First-principles data

Calculations on a neutral Sn vacancy in ZnSnN2 in R3m (28-atom cell) with GGA-PBEsol (remark: doubtful: the moment doesn't fit the electron count, so bands are partly filled on this k-mesh) yield a total spin moment per cell of 1.7 μ_B and a largest single-site spin moment (m_max) of 0.703 μ_B.

With revPBE+D3, we obtain for substitutional As on the Se site in a sheet of GeSSe (1 out of 12) (remark: doubtful) a total spin moment per cell of 0.346 μ_B and a largest single-site spin moment (m_max) of 0.056 μ_B.

Calculations on a neutral Y vacancy (site 1 of 2) in Sc4Y3N7 in C2/m (42-atom cell) with r2SCAN+rVV10 (remark: doubtful: the moment doesn't fit the electron count, so bands are partly filled on this k-mesh) yield a total spin moment per cell of 1.556 μ_B and a largest single-site spin moment (m_max) of 0.299 μ_B.

With HSEsol, we obtain for substitutional Sn on the Bi site in a sheet of BiS3Sb (1 out of 4) (remark: doubtful) a total spin moment per cell of 0.500 μ_B and a largest single-site spin moment (m_max) of 0.125 μ_B.